When a sheet of MoS2 (+1.2% biaxial strain in its plane) is calculated with RPBE, the CBM effective mass is 0.44 m_0.
When ordered AlP0.5As0.5 in R3m ((0001) in-plane biaxial strain of +3%) is calculated with HSE06@PBE, the theoretical lowest direct bandgap is 2.384 eV.
When SnGe2SiO8 in Immm is calculated with rigid-ion Morse (force field), the volume per atom is 10 A^3/atom.
When a 2D sheet of MoZrS4 (using the MoReS4 cell parameters) is calculated with PBEsol, the mean nearest-neighbor separation is 2.408 Å, the thickness d from the bottommost to the topmost atom is 3.401 Å and the mean bond length between the Zr site and its 6 nearest neighbours is 2.488 Å.